First-principles data

low-cristobalite SiO2(101) with 4.9 single silanol groups per square nanometre, reaction O-VO(OiPr)2* + H2O → O-VO(OH)(OiPr)* + iPrOH (co-reactant's ligand exchange; following O-H* + VO(OiPr)3 → O-VO(OiPr)2* + iPrOH; the grafted V is bonded to one O of the surface), lateral cell area of 1.63 nm²
functional: ωB97M-V//r2SCAN+rVV10
remark: r2SCAN+rVV10 missed its lab check on barriers; the reference surface relaxed to a lower form
activation barrier (from the adsorbed state): 0.79 eV
transition-state energy (relative to the separated reactants): 0.12 eV
reverse barrier (from the adsorbed products): 0.62 eV
overall barrier (largest rise from any state to a later one, desorption included): 1.00 eV